DFT results

formula & symmetry & method & result \\
\hline
trigonal Sn$_2$Ra & P$\bar{3}$m1 & r²SCAN & D$_{calc}$ 6.19 g/cc; decomposition energy (negative if stable) 104 meV/atom; cohesive energy per atom 3.17 eV atom⁻¹ \\
cubic Ni$_7$O$_8$ & Fm$\bar{3}$m & r2SCAN+U & D$_{calc}$ 6.27 g/cc \\
NaCdIn2Sn & P4/nmm & r²SCAN & D$_{calc}$ 5.72 g/cc; cohesive energy per atom 2.18 eV atom⁻¹; electronic density of states at the Fermi level N(E$_F$) 0.19 per eV per atom \\
tetragonal Ni$_2$LiSi$_2$ & I4/mmm & r²SCAN & D$_{calc}$ 4.48 g/cc; decomposition energy (negative if stable) 49 meV/atom; cohesive energy per atom 4.43 eV atom⁻¹; electronic density of states at the Fermi level N(E$_F$) 0.36 per eV per atom \\
Ra2MgTeO6 & P63mc & r²SCAN & D$_{calc}$ 7.86 g/cc; decomposition energy (negative if stable) 16 meV/atom; cohesive energy per atom 4.81 eV atom⁻¹ \\
tetragonal Ga$_4$V$_2$Er & I4/mmm & GGA-PBE & D$_{calc}$ 7.97 g/cc; decomposition energy (negative if stable) -20 meV/atom; electronic density of states at the Fermi level N(E$_F$) 0.53 per eV per atom \\
orthorhombic InCsH$_2$ & Cmcm & r²SCAN & D$_{calc}$ 3.90 g/cc; decomposition energy (negative if stable) -46 meV/atom; cohesive energy per atom 2.20 eV atom⁻¹ \\
monoclinic PbO$_4$H$_4$ & Pc & r2SCAN+rVV10 & D$_{calc}$ 5.50 g/cc; decomposition energy (negative if stable) 56 meV/atom; cohesive energy per atom 3.65 eV atom⁻¹ \\
hexagonal MnEuSi & P6$_3$/mmc & r²SCAN & D$_{calc}$ 5.81 g/cc; decomposition energy (negative if stable) 131 meV/atom; cohesive energy per atom 3.74 eV atom⁻¹; electronic density of states at the Fermi level N(E$_F$) 0.37 per eV per atom \\
orthorhombic Mn$_2$Sr$_2$SbAs$_3$ & Pmn2$_1$ & r2SCAN+rVV10 & D$_{calc}$ 5.43 g/cc; cohesive energy per atom 3.77 eV atom⁻¹; electronic density of states at the Fermi level N(E$_F$) 0.021 per eV per atom \\
YPtAs & P63mc & r²SCAN & D$_{calc}$ 9.81 g/cc; decomposition energy (negative if stable) 14 meV/atom; cohesive energy per atom 5.59 eV atom⁻¹; electronic density of states at the Fermi level N(E$_F$) 0.23 per eV per atom \\
trigonal GaCo$_2$Fe$_3$ & P$\bar{3}$m1 & r²SCAN & D$_{calc}$ 8.47 g/cc; decomposition energy (negative if stable) 31 meV/atom; cohesive energy per atom 4.55 eV atom⁻¹; electronic density of states at the Fermi level N(E$_F$) 0.49 per eV per atom \\
orthorhombic IrMoSi & Pnma & r²SCAN & D$_{calc}$ 12.35 g/cc; decomposition energy (negative if stable) -35 meV/atom; cohesive energy per atom 6.37 eV atom⁻¹; electronic density of states at the Fermi level N(E$_F$) 0.27 per eV per atom \\
trigonal InCo$_2$LiS$_4$ & P$\bar{3}$m1 & r2SCAN+rVV10 & D$_{calc}$ 4.15 g/cc; decomposition energy (negative if stable) 56 meV/atom; cohesive energy per atom 4.07 eV atom⁻¹ \\
orthorhombic CrK$_2$P$_2$ & Ibam & r²SCAN & D$_{calc}$ 2.34 g/cc; cohesive energy per atom 2.90 eV atom⁻¹ \\
orthorhombic Co$_2$ThB$_6$ & Immm & r²SCAN & D$_{calc}$ 8.34 g/cc; decomposition energy (negative if stable) 93 meV/atom; cohesive energy per atom 6.28 eV atom⁻¹; electronic density of states at the Fermi level N(E$_F$) 0.35 per eV per atom \\
cubic Cr$_3$Sb$_4$O$_6$F$_6$ & I23 & GGA-PBE & D$_{calc}$ 4.91 g/cc; decomposition energy (negative if stable) 191 meV/atom; cohesive energy per atom 4.32 eV atom⁻¹; electronic density of states at the Fermi level N(E$_F$) 0.24 per eV per atom \\
orthorhombic YNaCl$_4$ & Imma & r2SCAN+rVV10 & D$_{calc}$ 2.62 g/cc; decomposition energy (negative if stable) 22 meV/atom; cohesive energy per atom 4.29 eV atom⁻¹ \\
orthorhombic Ba$_2$B$_6$O$_{11}$ & Fdd2 & r²SCAN & D$_{calc}$ 4.13 g/cc; decomposition energy (negative if stable) 18 meV/atom; cohesive energy per atom 6.64 eV atom⁻¹ \\
orthorhombic Bi$_2$ZnNb$_2$ & Immm & GGA-PBE & D$_{calc}$ 10.06 g/cc; decomposition energy (negative if stable) 269 meV/atom; cohesive energy per atom 3.81 eV atom⁻¹; electronic density of states at the Fermi level N(E$_F$) 0.80 per eV per atom \\
triclinic HgCuSi$_3$As$_5$ & P1 & r²SCAN & D$_{calc}$ 5.49 g/cc; decomposition energy (negative if stable) 31 meV/atom; cohesive energy per atom 3.34 eV atom⁻¹ \\
orthorhombic NiGdSi & Pnma & r²SCAN & D$_{calc}$ 7.83 g/cc; decomposition energy (negative if stable) 22 meV/atom; cohesive energy per atom 5.20 eV atom⁻¹; electronic density of states at the Fermi level N(E$_F$) 0.63 per eV per atom \\
tetragonal Ni$_2$LuSi$_2$ & I4/mmm & r²SCAN & D$_{calc}$ 8.12 g/cc; decomposition energy (negative if stable) -56 meV/atom; cohesive energy per atom 5.44 eV atom⁻¹; electronic density of states at the Fermi level N(E$_F$) 0.59 per eV per atom \\
rhombohedral Ni$_9$Mg$_4$Li$_2$P$_3$ & R$\bar{3}$m & r²SCAN & D$_{calc}$ 5.50 g/cc; decomposition energy (negative if stable) 14 meV/atom; cohesive energy per atom 3.92 eV atom⁻¹; electronic density of states at the Fermi level N(E$_F$) 0.50 per eV per atom \\